Within HSE06 with spin–orbit coupling, the ZnxCd1−xSe (x = 0.3125)–Cd0.4375Mg0.5625S0.375Se0.625 heterointerface, coherently strained to (001)-oriented InP is found to have an electron barrier from the first layer into the second of 0.491 eV, a hole barrier from the first layer into the second of 0.612 eV, a calculated first layer's gap of 1.56 eV and a calculated second layer's gap of 2.66 eV. Within r2SCAN+rVV10, tetragonal Ba2ZnN2(110) on tetragonal CuAlTe2(110) is found to have a work of separation of 0.915 J/m², a shortest distance across of 1.84 Å and an interface dipole of -2.34 eV. Within HSE06 with spin–orbit coupling, the AlxGa1−xAs (x = 0.0625)–InxGa1−xAs (x = 0.0625) heterointerface, coherently strained to (001)-oriented GaAs is found to have an electron barrier from the first layer into the second of -0.112 eV, a hole barrier from the first layer into the second of -0.0699 eV, a calculated first layer's gap of 1.37 eV and a calculated second layer's gap of 1.19 eV. the AlP–GaP heterointerface, coherently strained to (001)-oriented GaAs0.0625P0.9375 was studied in HSE06 with spin–orbit coupling, where its electron barrier from the first layer into the second equals 0.572 eV, its hole barrier from the first layer into the second equals -0.617 eV, its calculated first layer's gap equals 2.23 eV and its calculated second layer's gap equals 2.18 eV. In experiments on the interface of AlP with GaP (zincblende), the valence band offset is 0.55 eV (GaP's edge is the higher).